DFT results

- LaRu3GeSi (P63/mmc): r²SCAN (remark: doubtful: it includes the strain energy of another functional's geometry) energy relative to the P-6c2 order 6.211 meV/atom